DFT results

At the PBEsol0 level, CI3F (Pnma) (on the lattice of CBr3F) shows a calculated minimum direct energy gap of 3.254 eV.
According to LDA, MgAl2GeO6 (P-3m1) (remark: doubtful: the gap is so narrow that the bands may be crossed or inverted) has a calculated minimum direct energy gap of 0.071 eV.
According to HSE, Ga6AlP6Sb (R3m) has a calculated minimum direct energy gap of 0.675 eV.
At the MN15-L level, β-acetonitrile (C₂H₃N) (3 GPa) shows a calculated minimum direct energy gap of 7.087 eV.
According to HSE, orthorhombic Ga₄AlAs₃Sb₂ (#44) (2 GPa) has a calculated minimum direct energy gap of 1.135 eV.
According to LDA, orthorhombic PbGe₂SeTe₂ (#71) has a calculated minimum direct energy gap of 0.381 eV.
According to DD-r2SCANH, triclinic LiBaSbICl₅ (#1) has a calculated minimum direct energy gap of 4.728 eV.
According to SCAN, tetragonal ordered Ge₀.₅Si₀.₅O₂ (#113) (-0.8% (001) biaxial strain) has a calculated minimum direct energy gap of 3.821 eV.